Task: estimate the HSE06 (partly with r²SCAN force constants) + T-matrix result for manganese at the silicon position in 3C-CSi (F$\bar{4}$3m) (charge state +1, 2 unpaired electrons) (remark: not checked against measurements; the defect's scattering is probably a little low; a weak resonance can come from the cell's size; leaves out scattering by the defect's spin or reorientation; from a small supercell, whose images affect the defect strongly).
Answer: resonant phonon-scattering frequency 6.5 THz